| crystal | symmetry | system | functional | ionization energy [eV] |
|---|---|---|---|---|
| SbAsSe3(012) surface | P2_1/m | top layer Se, then Se and Sb, from the bulk band edges | hybrid DFT (HSE06) | 5.3 |
| LaAgW2O8(11-1) surface | C2/m | top layer O, then O, from the bulk band edges | hybrid DFT (HSE06) | 8.4 |